Calculated properties

r²SCAN predicts that Ge2Sb2SeTe4 (Cm) has a volume per atom of 31.2 A^3/atom.
GGA-PBE predicts that the (010) surface plane of copper indium telluride (CuInTe2) (C2/m) (4.1 Å slab) has an electron affinity (EA) of 3.76 eV.